1. Ag2CdO4 (I41/amd), (001) surface: r2SCAN+U (remark: may be polar) surface formation energy 0.73 J/m^2
2. Hf3CuSi3 (C2/m), (10-1) surface: DFT-r2SCAN surface formation energy 2.16 J/m^2
3. Be1 Te2 Zn1 (100) (P-4m2): DFT-r2SCAN surface formation energy 0.36 J/m^2
4. Dy1 Zn5 (10-11) (P6/mmm): DFT-r2SCAN surface formation energy 1.38 J/m^2
5. N2 Sc3 Sn1 (20-21) (P63/mmc): DFT-r2SCAN surface formation energy 1.43 J/m^2
6. As4 Ga2 Mg1 Sn1 (001) (I-42m): r2SCAN+rVV10 surface formation energy 0.92 J/m^2
7. lithiotantite (LiTa3O8), (21-2) surface: DFT-r2SCAN surface formation energy 1.15 J/m^2
8. Ga1 Na1 Te2 (110) (I4/mcm): r2SCAN+rVV10 (remark: may be polar) surface formation energy 0.71 J/m^2
9. Cu1 Ga1 Te3 Zn1 (51-2) (Cm): DFT-r2SCAN surface formation energy 0.37 J/m^2
10. Ga3 Li1 Mg3 (100) (Cmcm): DFT-r2SCAN surface formation energy 0.77 J/m^2
11. Cs2 O1 Rb2 (101) (Pbam): r2SCAN+rVV10 (remark: perhaps lowered by a distortion) surface formation energy 0.09 J/m^2
12. Cs2 Ge3 O9 Sn1 (0001) (P63/m): DFT-r2SCAN (remark: perhaps lowered by a distortion) surface formation energy 0.98 J/m^2
13. Ag2 Cd1 S1 Si1 Te3 (001) (Cm): r2SCAN+rVV10 surface formation energy 0.37 J/m^2
14. GdCuS2 (P21/c), (101) surface: DFT-r2SCAN surface formation energy 0.71 J/m^2
15. beta-Ag2MoO4 (100): r2SCAN+rVV10 (remark: may be polar) surface formation energy 1.01 J/m^2
16. B1 Ni2 (312) (I4/mcm), spin polarisation off: DFT-r2SCAN surface formation energy 2.53 J/m^2
17. Ag1 Te5 (001) (Cmcm): r2SCAN+rVV10 surface formation energy 0.28 J/m^2
18. As1 In1 Te3 (100) (P21/c): DFT-r2SCAN surface formation energy 0.06 J/m^2
19. spinel CoCr2O4 (Fd-3m), (310) surface: DFT-r2SCAN (remark: may be polar) surface formation energy 1.96 J/m^2
20. Ir1 Mn3 (0001) (P63/mmc): DFT-r2SCAN surface formation energy 1.76 J/m^2
21. B1 Fe5 Ge2 (100) (I4/mcm): DFT-r2SCAN surface formation energy 1.44 J/m^2
22. GaThSbO6 (P312), (11-20) surface: DFT-r2SCAN surface formation energy 1.38 J/m^2
23. Ba3CrS5 (P63/mcm), (10-10) surface: DFT-r2SCAN surface formation energy 0.46 J/m^2
24. Ga4 Ge1 S4 (100) (Pa-3): DFT-r2SCAN surface formation energy 0.73 J/m^2
25. Ga2 Hg1 Se3 (201) (P21/m): DFT-r2SCAN surface formation energy 0.13 J/m^2
26. Be1 Cu1 Ga1 Se3 (51-2) (Cm): DFT-r2SCAN surface formation energy 0.46 J/m^2
27. PdAu3 (I4/mmm), (213) surface: r2SCAN+rVV10 surface formation energy 1.56 J/m^2
28. LaGaBiSb (C2221), (111) surface: r2SCAN+rVV10 surface formation energy 0.78 J/m^2
29. La1 Pd1 Sn1 (20-21) (P-62m): DFT-r2SCAN surface formation energy 1.03 J/m^2
30. Hf6 N1 Zr3 (130) (Cmc21): DFT-r2SCAN surface formation energy 1.89 J/m^2
31. Cd2 Te3 Zn1 (010) (Imm2): r2SCAN+rVV10 surface formation energy 0.38 J/m^2
32. Co1 Ni2 Se4 (10-1) (Cm): r2SCAN+rVV10 surface formation energy 0.73 J/m^2